## N on O's site near the interface of amorphous HfO2 on amorphous SiO2, 1.3 Å into the amorphous HfO2 from interface 1, at a site bonded to 3 Hf
TASK results
remark: one site in one model; a metastable level in HSE06; the same calculation in HSE06 missed its lab check
0/-1 CTL referenced to the VBM of amorphous HfO$_2$: 1.27 eV